1. O6 Pu1 U2 in No. 71: r2SCAN+U theoretical energy band gap 0.55 eV